According to HSE06 on r²SCAN geometries, interstitial K in amorphous La2Si2O7 (EF at midgap) (remark: not checked against measurements; a learned potential made the glass) has a thermodynamically stable charge state of 1 e.

According to PBEsol on r²SCAN geometries, interstitial Na in amorphous La2O3 (EF at midgap) (remark: not checked against measurements; a learned potential made the glass) has a thermodynamically stable charge state of 1 e.

According to HSE06 on r²SCAN geometries, an extra Cu atom in amorphous Si4O5N2 (Fermi level at mid-gap) (remark: not checked against measurements; a learned potential made the glass) has a thermodynamically stable charge state of 1 e.

At the r²SCAN+rVV10 on r²SCAN geometries level, one excess Y atom in methyl-terminated silicate glass (SiCOH) having 2 methyl groups per 3 Si atoms (EF at midgap) (remark: not checked against measurements; the glass is a bond-switching model; a higher charge may be more stable) shows a thermodynamically stable charge state of 1 e.

According to HSE06 on r²SCAN geometries, interstitial Zn in amorphous ZrO2 (EF at midgap) (remark: not checked against measurements; a learned potential made the glass) has a thermodynamically stable charge state of 2 e.

According to r²SCAN+rVV10 on r²SCAN geometries, interstitial K in amorphous Ta2O5 (EF at midgap) (remark: not checked against measurements; a learned potential made the glass) has a thermodynamically stable charge state of 1 e.

According to r2SCAN, an extra Zn atom in hydrogenated amorphous silicon carbide (SiC:H) with 42% H (Fermi level at mid-gap) (remark: not checked against measurements; the glass is a bond-switching model; no lower charge was tried) has a thermodynamically stable charge state of 0.00 e.

At the DD-PBE0 on r²SCAN geometries level, interstitial Rh in amorphous HfSiO4 (EF at midgap) (remark: not checked against measurements; a learned potential made the glass) shows a thermodynamically stable charge state of 1 e.

According to r2SCAN, sp²-bonded a-BN with one extra Na atom (EF at midgap) (remark: not checked against measurements; the glass is a bond-switching model) has a thermodynamically stable charge state of 1 e.

According to PBEsol on r²SCAN geometries, an extra Ga atom in organosilicate glass (SiCOH) with one methyl group to three Si (Fermi level at mid-gap) (remark: not checked against measurements; the glass is a bond-switching model) has a thermodynamically stable charge state of 1 e.

At the HSE06 on r²SCAN geometries level, Cu substituting for Si at the 90° Si-core basal Shockley partial in hexagonal SiC in P63mc (4H polytype, Burgers vector 1/3⟨1-100⟩, line along ⟨11-20⟩, glide plane (0001), core structure: glide set, with the double-period reconstruction, one defect per 12.3 Å of line) (remark: not checked against measurements) shows a ground-state charge of the core-segregated defect with EF at the middle of the band gap of 0.00 e, a lowest-formation-energy charge state in the bulk crystal, EF at midgap of -1 e, a core-site defect level (+2/+1) above bulk Ev of 0.89 eV, a core-site defect level (+1/0) above bulk Ev of 0.92 eV, a core-site defect level (0/-1) above bulk Ev of 1.59 eV and a core-site defect level (-1/-2) above bulk Ev of 2.78 eV.

According to PBEsol on r²SCAN geometries, interstitial Li in amorphous SrTiO3 (EF at midgap) (remark: not checked against measurements; a learned potential made the glass) has a thermodynamically stable charge state of 1 e.